First-principles data

compound & symmetry & system & functional & remark & result \\
\hline
ZnTe & P6422 & Nb substituting for Zn, 1 in 12 & vdW-DF & - & M$_{tot}$ per cell 3 Bohr magnetons; maximum local spin moment 2.440 Bohr magnetons \\
Cs$_2$VBr$_6$ & Fm$\bar{3}$m & - & DFT (PBEsol) & - & near-Fermi-level density of states (DOS, window half-width ≈ 0.4 eV) 0.451 states/eV per atom; spin polarisation of the electronic states near the Fermi level 98.55 %; maximum local spin moment 1.052 Bohr magnetons \\
Y$_4$Al$_5$Zn & Amm2 & - & r2SCAN meta-GGA & - & mean bond length at the Zn site for 2-fold coordination 2.581 Å \\
VNb$_2$TaC$_4$ & P4/mmm & - & HSE06 hybrid DFT & doubtful: the cells may differ in a second way, such as a distortion that only some of them made, so their differences needn't come from the stated change & near-Fermi-level density of states (DOS, window half-width ≈ 0.4 eV) 0.364 states/eV per atom \\
In6NP5 & Pmm2 & - & DFT-LDA & - & calculated highest occupied to lowest unoccupied eigenvalue gap 0.000 eV \\
InAl2B2As5 & R3m & (11-20) surface, 7.6 Å film & HISS & - & calculated electronic band gap 1.7 eV \\
Co$_2$PdNiTe$_6$ & R3 & - & r2SCAN meta-GGA & doubtful: it relaxed to a cell whose proportions differ from the given one's by over 8% & near-Fermi-level density of states (DOS, window half-width ≈ 0.4 eV) 0.606 states/eV per atom \\
CaZn$_2$GaAl & I$\bar{4}$m2 & (100) facet, thickness t = 4.1 Å & PET-OMat-S (machine-learned potential) & - & surface energy 0.8 J/m² \\
Y$_5$HfN$_6$ & C2/m & (010) facet, thickness t = 5.1 Å & optB88-vdW & - & calculated electronic band gap 0.0 eV \\
Y4CBiSb & Cmcm & - & MACE-MPA-0 (machine-learned potential) & - & average volume per atom 26 Å3/atom \\
SnGe$_4$S$_2$Te$_3$ & R3m & - & PET-OMAD-S (machine-learned potential) & without LO-TO splitting & maximum zone-center phonon frequency (no LO-TO splitting) 237 cm⁻¹ \\
Ta$_5$VMo$_4$ & P4/mmm & (110) facet, thickness t = 4.5 Å & r2SCAN meta-GGA & doubtful & near-Fermi-level density of states (DOS, window half-width ≈ 0.2 eV) 1.181 states/eV per atom \\